DFT results

At the r2SCAN+rVV10 level, Cu2ZnSiSeS3 (space group No. 1) (temperature: 300) shows a max. principal κL (300 K, BTE, r2SCAN) of 6.28 W/mK, a r2SCAN-BTE orientationally averaged lattice thermal conductivity at room temperature in the isotopically pure limit of 6.21 W/mK, a four-phonon contribution to the total scattering rate of heat-carrying phonons at room temperature (BTE, r2SCAN) of 11.5 %, a phonon mean free path at 50% cumulative lattice thermal conductivity at room temperature (BTE, r2SCAN) of 147.4 nm, a r2SCAN-BTE κl ∥ a at room temperature of 5.99 W/mK and a BTE-calculated b-direction phonon thermal conductivity κph at room temperature in r2SCAN of 6.28 W/mK.

According to DFT (r2SCAN), the (012) surface of SrCoGa4 (space group Pmma) (no spin) has a specific surface energy of 0.99 J/m^2.

At the r2SCAN+rVV10 level, Mg2Al2Po5 (space group No. 164) shows a lattice thermal conductivity along the most conductive direction at room temperature (dispersion-corrected r2SCAN) of 2.4 W/mK.

At the r2SCAN, for the best-conducting or the mean polarisation level, Cu4MnTe4 (space group C2/m) (wavelength: 633, thickness: 10) (remark: above a zero of ε1 at 1.58 eV that is too damped to count) shows a lowest plasmon excitation energy (polarization-averaged or polarized along the best-conducting direction) of 15.68 eV.

According to DFT (r2SCAN), Sc3SiTe2 (space group R-3m) has a volume of 24.0 Å^3/atom.

At the DFT (r2SCAN) level, the Ba3CdO4 (0001) surface (space group No. 167) (remark: may be polar) shows a specific surface energy of 0.60 J/m^2.

According to the Bethe-Salpeter equation for an X-ray absorption spectrum (on r2SCAN's bands), HgC4F6 (space group P-1) (remark: at one of F's 3 sites) has a Bethe–Salpeter F 1s photoabsorption cross section at the lowest-energy peak of 2.81 Mb.

According to r2SCAN+rVV10, the TbNiIn2 (170) surface (space group No. 63) (spin-paired calculation) has a specific surface energy of 1.36 J/m^2.

According to DFT (r2SCAN), Ca2Rh3Au (space group No. 166) has a magnetization M of 0.00 Bohr magnetons per atom.

At the Boltzmann equation in r2SCAN level, Ti8Al4C3O (space group P63/mmc) (temperature: 300, grain: 20) (remark: without scattering by electrons; metallic, and in good metals electrons carry most of the heat; the lattice part leaves out scattering by electrons, so may be too high) shows a BTE-calculated mean phonon thermal conductivity κph at room temperature using the r²SCAN functional of 19.01 W/mK, a lattice contribution to the thermal conductivity along the least conducting axis at room temperature, calculated by solving the BTE with the r²SCAN functional of 16.58 W/mK, a lattice thermal conductivity anisotropy ratio κ_max/κ_min at room temperature (BTE, r2SCAN) of 1.22 and an isotropically averaged lattice contribution to the thermal conductivity for a crystallite size of 20 nm at room temperature (DFT, r2SCAN) of 6.18 W/mK.

According to DFT (r2SCAN), the (114) surface of NdPtGe (space group I41md) has a specific surface energy of 1.29 J/m^2.

According to hybrid DFT (HSE06), BaHgO2 (space group R-3m) has a formation enthalpy of -1.66 eV per atom.